First-principles data

Within r2SCAN+rVV10, a (1 1 0) slab of CaZn (space group Pm-3m, no. 221) (d_slab = 20.4 Å) is found to have a work function Φ of 3.1 eV. The (100) surface of Nb4Au (space group C2/m) (6.7 Å film) was studied in HSE, where its calculated Eg equals 0.0 eV.